Q: What does B2GP-PLYP-D3(BJ)//ωB97X-D3(BJ) give for the ionizing electron–Ru(NH₂)₂ collision in the gas phase that yields the Ru(NH₂) cation, a neutral NH₂ fragment and 2 free electrons (remark: not checked against measurements; a ground state's spin is unsure)?
A: The reaction threshold energy from thermochemistry at 0 K is 10.42 eV.